Simulation summary

HISS predicts that an O vacancy with added S near the interface of monoclinic HfO2(001) on amorphous SiO2 (0.2 Å into the monoclinic HfO2 from interface 1) (remark: one site in one model; the defect moves or rebonds away from this site; not checked against measurements) has a binding energy (positive if bound) relative to a free S atom (Fermi level at mid-gap of monoclinic HfO2) of 1.20 eV. HSE06 hybrid DFT predicts that (Si2O)≡Si• + S near the interface of HfO2/SiO2 on Si(001) (0.5 Å deep in Si, interface 4, bottom Si(001)/SiO2 interface) (remark: one site in one model; the site was built around H, so may be tight; a lower structure may be missing; the passivant also bonds to other atoms; its rebonding leaves an atom further out short of a bond; not checked against measurements) has a detachment energy of sulfur as a free atom, with the charge state staying at +1 of 3.87 eV, a detachment energy of sulfur as a free atom, with the charge state staying at 0 of 3.84 eV and a S detachment energy to a free atom (electron chemical potential at the Si valence band top, positive if bound) of 3.87 eV. r2SCAN meta-GGA predicts that oxygen-vacancy–sulfur complex near the interface of an amorphous SiO2 film on amorphous InGaZnO4 (depth in a-InGaZnO4 = 3.3 Å, relative to interface 1) (remark: one site in one model; includes a wider rearrangement of the stack; a lower structure may be missing; the passivant doesn't stay bonded at the defect; an unsure charge correction; not checked against measurements) has an E_bind of S (isolated-atom reference, positive = stable against loss of the atom), E_F at the amorphous InGaZnO4 VBM of 8.78 eV, a binding energy E_b referenced to an isolated S atom, positive for a bound state, for the Fermi level at the middle of the amorphous InGaZnO4 band gap of 5.76 eV and a binding energy E_b referenced to an isolated S atom, positive for a bound state, for the Fermi level at the conduction band minimum of amorphous InGaZnO4 of 2.74 eV.